DFT results

compound & symmetry & theory & result \\
\hline
Y2CrVO8 & F222 & r2SCAN+U & effective valence band density of states (300 K) 3.3e+20 per cm³; energy separation to the next valence band of the same spin 2.01 eV; separation of the valence-band edges of the two spin channels 2.03 eV \\
orthorhombic PdSrZn$_4$ & Pmma, orthorhombic & r2SCAN meta-GGA & real part of the dielectric function at 633 nm -12; imaginary relative permittivity (2nk) at 633 nm 10 \\
monoclinic PdSi$_3$Y & P2/m, monoclinic & r2SCAN meta-GGA & 400–700 nm absorption cross section per volume of a sphere in water in the small-particle limit 13 μm²/μm³; 700–1350 nm absorption cross section per volume of a sphere in water in the small-particle limit 5.7 μm²/μm³ \\
rhombohedral AsO$_3$Y & R$\bar{3}$, rhombohedral & r2SCAN+rVV10 & m$_e$* (∥ ab) 1.1 m0; electron effective mass along c 1.2 m0 \\
orthorhombic GeRh$_2$Y$_6$ & Immm, orthorhombic & r2SCAN meta-GGA & unscreened free-electron (Drude) plasma energy 1.84 eV; lowest unscreened intraband plasma energy over electric-field directions 1.57 eV; energy of the lowest plasmon mode 13.04 eV; fraction of incident sunlight absorbed by an opaque specimen 45 %; light transmittance τ$_v$ of a 10 nm layer 25 %; width of the hyperbolic frequency range 0.00 eV \\
YRuIrP2 & I-4m2 & r2SCAN meta-GGA & C11 339 GPa; C12 148 GPa; C13 114 GPa; C33 300 GPa; C44 88.9 GPa; C66 154 GPa \\
TiNbSi2Sb2 & P4mm & r2SCAN meta-GGA & partial DOS of Ti 3d states at E$_F$ per eV and Ti atom 0.72; partial DOS of Nb 4d states at E$_F$ per eV and Nb atom 0.58; partial DOS of Si 3p states at E$_F$ per eV and Si atom 0.084; partial DOS of Sb 5s states at E$_F$ per eV and Sb atom 0.009; partial DOS of Sb 5p states at E$_F$ per eV and Sb atom 0.13 \\
tetragonal Ag$_2$CuMg & I$\bar{4}$m2, tetragonal & r2SCAN meta-GGA & interband part of Im ε(ω) at a photon energy of 0.5 eV 34; interband part of Im ε(ω) at a photon energy of 0.75 eV 23; interband part of Im ε(ω) at a photon energy of 1 eV 7.8; interband part of Im ε(ω) at a photon energy of 1.25 eV 4.0; interband part of Im ε(ω) at a photon energy of 1.5 eV 2.5; interband part of Im ε(ω) at a photon energy of 2 eV 1.2 \\